Calculated properties

Calculations on AlLa2 (P4/mmm) with r2SCAN yield a density of states within about 0.2 eV of the Fermi level of 0.931 states/eV per atom, a Drude plasma energy (mean over directions) of 3.121 eV, a Drude plasma energy (in the basal plane) of 3.284 eV, a Drude plasma energy (along c) of 2.766 eV, a resistivity times mean free path, ρλ (mean over directions) of 20.39 10⁻¹⁶ Ω m² and a resistivity times mean free path, ρλ (in the basal plane) of 19.03 10⁻¹⁶ Ω m².
Calculations on NdRuSi<sub>3</sub> (I4mm) with r2SCAN yield a density of states within about 0.2 eV of the Fermi level of 0.427 states/eV per atom, a spin polarisation near the Fermi level of 6.92 % and a largest spin moment on one atom of 3.111 μB.